## Ca1 O4 Si1 Sr1 (P21/m), point defect V_Si^×, 28-atom cell, from the pure elements
optB88-vdW results
remark: doubtful: it includes the strain energy of another functional's geometry
defect formation enthalpy ΔH_f: 11.34 eV

## Sb2 Sn1 Zn1 (I-42d), point defect Mg_Zn, 1 in 10
HSE06 results
calculated largest energy gap near the Fermi level: 0.617 eV
calculated occupied-unoccupied gap: 0.617 eV
measured: undoped Sb2 Sn1 Zn1 (chalcopyrite, I-42d): band gap = 0.4 eV

## Ta2W3MoN6 (Cm), neutral O interstitial, 36-atom cell
HSE06 results
DOS near E_F (about ±0.4 eV): 0.314 states/eV per atom

## Co1 Fe3 (P4/nmm), point defect V_Fe^× (site 1 of 3), 32-atom cell
r2SCAN+rVV10 results
DOS near E_F (about ±0.4 eV): 0.426 states/eV per atom
electron spin polarization in an energy window around E_F: -39.56 %
total spin magnetic moment of the cell: 77.41 μ_B
max. atomic spin moment m_s: 3.006 μ_B

## Co3 Mn1 (I4/mmm)
MEAM (force field) results
K_0: 189 GPa

## Eu1 K1 Na1 Nb1 O5(100) surface (P4/nmm), 5.6 Å film
PBEsol results
specific surface energy: 0.74 J/m2

## Mg1 Sb1 Zr1(001) surface (I4/mmm), 7.4 Å film
HSE12s+SOC results
DOS near E_F (about ±0.2 eV): 0.469 states/eV per atom

## Ca1 Ge2 Mn1 Ru1(100) surface (I-4m2), 6.0 Å film
HSE06 results
DOS near E_F (about ±0.2 eV): 0.338 states/eV per atom
electron spin polarization in an energy window around E_F: -4.48 %
max. atomic spin moment m_s: 3.968 μ_B

## Cl1 F1 Hf1 O6 P2 (P3m1)
MS2 results
remark: doubtful: it includes the strain energy of another functional's geometry
ΔH_mix relative to HfP2O6F2 (P-3m1) and HfP2O6Cl2 (P-3m1): -12.09 meV atom⁻¹

## Ca2 Cu4 Mg1 Si3 (C222), point defect Ti_Ca, 1 in 6
r²SCAN results
DOS near E_F (about ±0.4 eV): 0.417 states/eV per atom

## Pd2 Pt1 Sc4 Zn1 (C2/m)
HISS results
calculated VBM–CBM gap: 0.00 eV

## Pd1 Ru3 Sc4 (P4/mmm), point defect Ag_Pd, 1 in 4
r²SCAN results
lattice parameter a: 4.546 angstrom
c-axis lattice parameter: 6.450 angstrom
average bond length at the dopant site (8 nearest neighbors): 2.847 angstrom
change in cell volume per atom: 0.651 %

## Co1 Fe4 Mn3 (Pmm2)
MACE-MPA-0 (machine-learned potential) results
E_form: 0.04 eV per atom

## ordered In0.4Al0.6P0.4As0.6 (C2), point defect As_Al^× (site 2 of 2), 30-atom cell, from the pure elements
LDA results
remark: doubtful: it includes the strain energy of another functional's geometry
defect formation enthalpy ΔH_f: 2.42 eV

## M-YTaO4, point defect Ge_Ta, 1 in 4
optPBE-vdW results
remark: doubtful: it includes the strain energy of another functional's geometry
ΔE_sub: 6.56 eV

## Au1 Ba1 In1 Zn1(11-20) surface (R3m), 9.1 Å film
LDA results
vacuum work function: 2.77 eV

## YSc2O4 (Cmcm), P substituting for O (next to 2 Sc and 2 Y), 1 in 24
LDA results
DOS near E_F (about ±0.4 eV): 0.202 states/eV per atom

## Pt1 Si2(110) surface (Pnnm), 12.3 Å film
TM results
remark: doubtful: it includes the strain energy of another functional's geometry
specific surface energy: 1.42 J/m2

## ordered CaPbTe1.5S0.5 (I4/mmm)
PBEsol results
m_h* (harmonic average over directions): 0.128 mₑ
isotropic shear modulus μ (Hill approximation): 25.06 GPa
E_Hill: 63.64 GPa
Γ-point frequency of the computational cell's topmost phonon branch: 200.0 cm⁻¹
Hill-averaged Poisson ratio: 0.270
v_L (polycrystal): 3.594 km s⁻¹

## Hf4MoGe3 (I4/mcm), (100) surface, 10.4 Å film
PBEsol results
vacuum work function: 4.02 eV

## VMo11 (Immm)
PBEsol results
Debye temperature derived from elastic moduli: 466.4 K

## Br2 Ca3 Cu2 O4 (I4/mmm), point defect Cl_Br, 25% Cl
r2SCAN+D3(BJ) results
lattice parameter a: 3.827 angstrom
c-axis lattice parameter: 22.99 angstrom
average bond length at the dopant site (5 nearest neighbors): 2.926 angstrom
change in cell volume per atom: -1.996 %

## Hf5 Si3 (P63/mcm)
HSE06 results
DOS near E_F (about ±0.4 eV): 0.346 states/eV per atom

## ordered Hf0.5Zr0.5PdCuAl (P-4m2), point defect Zn_Al (site 1 of 2), 1 in 8
PBEsol results
ΔE_sub: 0.73 eV